vdW-DF run on monoclinic CaBaN12 (space group Pm) (remark: doubtful: the cell and its end members may not have kept one structure) finished: ΔE_mix vs. P21/m BaN6 and P21/m CaN6 = 20.27 meV atom⁻¹